Relaxed structures from a DFT study of the step SnCl4(g) → SnCl3* + Cl* (at two bonded surface atoms (bare Si and bare Si)) on otherwise H-covered Si(110)

They can include metastable forms, forms that only their symmetry keeps from distorting, and reference structures, such as a clean host or a free molecule. Many lattices were held, and may come from another functional. Learned potentials proposed many of the starting structures, and made any amorphous part.

A slab (4 Cl, 22 H, 60 Si and 1 Sn atoms), relaxed in r2SCAN+rVV10 with the first 24 atoms held:
87
Lattice="11.5311 0 0 0 10.8716 0 0 0 22" pbc="T T F"
H 0 0.499 4.75
H 3.844 0.499 4.75
H 7.687 0.499 4.75
H 1.922 3.578 4.75
H 5.766 3.578 4.75
H 9.609 3.578 4.75
H 0 5.934 4.75
H 3.844 5.934 4.75
H 7.687 5.934 4.75
H 1.922 9.014 4.75
H 5.766 9.014 4.75
H 9.609 9.014 4.75
Si 0 1.359 5.967
Si 3.844 1.359 5.967
Si 7.687 1.359 5.967
Si 1.922 2.718 5.967
Si 5.766 2.718 5.967
Si 9.609 2.718 5.967
Si 0 6.795 5.967
Si 3.844 6.795 5.967
Si 7.687 6.795 5.967
Si 1.922 8.154 5.967
Si 5.766 8.154 5.967
Si 9.609 8.154 5.967
Si 0.001 0.001 7.878
Si 3.845 -0.001 7.885
Si 1.926 4.078 7.878
Si 5.763 4.08 7.876
Si 9.607 4.08 7.874
Si 0.001 5.431 7.875
Si 3.844 5.437 7.882
Si 7.687 5.435 7.879
Si 1.923 9.515 7.87
Si 5.766 9.511 7.878
Si 9.61 9.513 7.878
Si 7.686 10.869 7.875
Si -0.001 1.375 9.787
Si 3.845 1.361 9.811
Si 7.684 1.366 9.784
Si 1.927 2.724 9.799
Si 5.763 2.724 9.796
Si 9.605 2.723 9.789
Si 0.001 6.787 9.791
Si 3.845 6.788 9.809
Si 7.69 6.789 9.802
Si 1.922 8.145 9.771
Si 5.767 8.145 9.789
Si 9.613 8.15 9.793
Si 7.689 0.001 11.691
Si 11.53 0.023 11.701
Si 1.933 4.078 11.722
Si 5.76 4.09 11.715
Si 9.61 4.071 11.712
Si -0.001 5.426 11.711
Si 7.694 5.437 11.732
Si 1.897 9.512 11.669
Si 5.782 9.494 11.708
Si 9.617 9.525 11.699
Si 3.845 10.826 11.713
Si 3.839 5.463 11.762
Si 7.717 1.342 13.617
Si 0.005 1.362 13.634
Si 3.842 1.358 13.605
Si 1.92 2.715 13.643
Si 5.789 2.675 13.598
Si 9.618 2.712 13.626
Si 7.706 6.818 13.632
Si 11.517 6.806 13.604
Si 1.875 8.178 13.578
Si 5.781 8.152 13.633
Si 9.613 8.168 13.607
Si 3.815 6.868 13.669
H 1.762 9.115 14.729
H 0.001 0.477 14.835
H 7.717 0.453 14.811
H 1.959 3.598 14.842
H 9.604 3.583 14.838
H 0 5.951 14.828
H 9.629 9.037 14.821
H 5.854 9.079 14.801
H 3.752 6.022 14.89
H 7.76 5.974 14.858
Cl 5.718 3.884 15.286
Sn 3.919 0.334 16.039
Cl 3.618 9.001 16.782
Cl 5.92 0.82 17.144
Cl 2.259 1.484 17.226

A slab (4 Cl, 22 H, 60 Si and 1 Sn atoms), relaxed in rev-vdW-DF2 with the first 24 atoms held:
87
Lattice="11.5311 0 0 0 10.8716 0 0 0 22" pbc="T T F"
H 0 0.499 4.75
H 3.844 0.499 4.75
H 7.687 0.499 4.75
H 1.922 3.578 4.75
H 5.766 3.578 4.75
H 9.609 3.578 4.75
H 0 5.934 4.75
H 3.844 5.934 4.75
H 7.687 5.934 4.75
H 1.922 9.014 4.75
H 5.766 9.014 4.75
H 9.609 9.014 4.75
Si 0 1.359 5.967
Si 3.844 1.359 5.967
Si 7.687 1.359 5.967
Si 1.922 2.718 5.967
Si 5.766 2.718 5.967
Si 9.609 2.718 5.967
Si 0 6.795 5.967
Si 3.844 6.795 5.967
Si 7.687 6.795 5.967
Si 1.922 8.154 5.967
Si 5.766 8.154 5.967
Si 9.609 8.154 5.967
Si 0.001 0.004 7.892
Si 3.846 0.003 7.899
Si 7.687 0.001 7.888
Si 1.926 4.075 7.891
Si 5.764 4.077 7.889
Si 9.608 4.077 7.888
Si 0.001 5.434 7.888
Si 3.845 5.44 7.896
Si 7.687 5.439 7.893
Si 1.923 9.512 7.883
Si 5.766 9.508 7.891
Si 9.611 9.51 7.892
Si -0.001 1.373 9.812
Si 3.846 1.36 9.837
Si 7.685 1.363 9.809
Si 1.927 2.726 9.824
Si 5.764 2.726 9.821
Si 9.605 2.725 9.814
Si 0.002 6.785 9.817
Si 3.846 6.786 9.835
Si 7.691 6.788 9.828
Si 1.923 8.147 9.796
Si 5.767 8.148 9.815
Si 9.614 8.153 9.819
Si -0.001 0.03 11.739
Si 7.691 0.005 11.729
Si 11.529 5.43 11.749
Si 1.894 9.508 11.707
Si 5.784 9.489 11.748
Si 9.62 9.522 11.738
Si 3.845 10.826 11.749
Si 1.934 4.076 11.756
Si 5.761 4.09 11.75
Si 9.61 4.066 11.75
Si 7.697 5.443 11.771
Si 3.839 5.469 11.801
Si 3.842 1.363 13.649
Si 5.794 2.676 13.644
Si 1.873 8.183 13.633
Si 7.723 1.335 13.674
Si 0.007 1.36 13.691
Si 1.918 2.727 13.698
Si 9.62 2.719 13.684
Si 7.707 6.815 13.691
Si 11.516 6.801 13.661
Si 3.813 6.865 13.726
Si 5.781 8.156 13.69
Si 9.614 8.176 13.665
H 1.76 9.139 14.785
H 7.721 0.428 14.871
H 0.004 0.456 14.895
H 1.961 3.629 14.898
H 9.605 3.609 14.898
H 0.001 5.926 14.887
H 3.746 5.999 14.949
H 7.765 5.951 14.917
H 5.853 9.101 14.859
H 9.631 9.065 14.881
Cl 5.719 3.902 15.343
Sn 3.925 0.329 16.106
Cl 3.611 8.977 16.866
Cl 5.948 0.824 17.215
Cl 2.247 1.507 17.287

A slab (4 Cl, 22 H, 60 Si and 1 Sn atoms), relaxed in PBEsol with the first 24 atoms held:
87
Lattice="11.5311 0 0 0 10.8716 0 0 0 22" pbc="T T F"
H 0 0.499 4.75
H 3.844 0.499 4.75
H 7.687 0.499 4.75
H 1.922 3.578 4.75
H 5.766 3.578 4.75
H 9.609 3.578 4.75
H 0 5.934 4.75
H 3.844 5.934 4.75
H 7.687 5.934 4.75
H 1.922 9.014 4.75
H 5.766 9.014 4.75
H 9.609 9.014 4.75
Si 0 1.359 5.967
Si 3.844 1.359 5.967
Si 7.687 1.359 5.967
Si 1.922 2.718 5.967
Si 5.766 2.718 5.967
Si 9.609 2.718 5.967
Si 0 6.795 5.967
Si 3.844 6.795 5.967
Si 7.687 6.795 5.967
Si 1.922 8.154 5.967
Si 5.766 8.154 5.967
Si 9.609 8.154 5.967
Si 0.001 0.001 7.88
Si 3.846 0.001 7.887
Si 1.926 4.077 7.879
Si 5.763 4.079 7.877
Si 9.608 4.08 7.875
Si 0.001 5.432 7.876
Si 3.844 5.438 7.883
Si 7.687 5.436 7.88
Si 1.923 9.515 7.871
Si 5.766 9.511 7.879
Si 9.61 9.512 7.88
Si 7.687 10.87 7.876
Si -0.001 1.374 9.789
Si 3.845 1.361 9.815
Si 7.685 1.365 9.787
Si 1.927 2.724 9.803
Si 5.763 2.723 9.798
Si 9.605 2.723 9.79
Si 0.002 6.787 9.794
Si 3.845 6.787 9.811
Si 7.69 6.79 9.803
Si 1.923 8.145 9.774
Si 5.767 8.146 9.791
Si 9.613 8.15 9.796
Si 7.689 0.002 11.697
Si 11.529 0.023 11.705
Si 1.934 4.077 11.726
Si 5.76 4.093 11.714
Si 9.609 4.07 11.713
Si -0.001 5.426 11.715
Si 7.695 5.44 11.733
Si 1.896 9.51 11.677
Si 5.784 9.493 11.713
Si 9.617 9.523 11.703
Si 3.846 10.823 11.716
Si 3.839 5.464 11.764
Si 7.718 1.344 13.624
Si 0.005 1.361 13.638
Si 3.844 1.365 13.602
Si 1.918 2.715 13.65
Si 5.793 2.681 13.599
Si 9.62 2.713 13.628
Si 7.703 6.817 13.637
Si 11.516 6.804 13.609
Si 1.877 8.173 13.588
Si 5.778 8.153 13.638
Si 9.612 8.166 13.614
Si 3.818 6.864 13.672
H 7.705 0.455 14.838
H 11.528 5.938 14.843
H 9.629 9.047 14.837
H 1.778 9.112 14.76
H 5.839 9.086 14.823
H 0.003 0.469 14.852
H 1.958 3.6 14.865
H 9.608 3.594 14.851
H 3.767 5.999 14.9
H 7.747 5.955 14.869
Cl 5.723 3.898 15.287
Sn 3.923 0.346 16.037
Cl 3.614 9.009 16.774
Cl 5.931 0.822 17.139
Cl 2.266 1.499 17.229
